trigonal N3Ti2Zr (#164) by PBEsol → density of states within about 0.4 eV of the Fermi level 0.371 states/eV per atom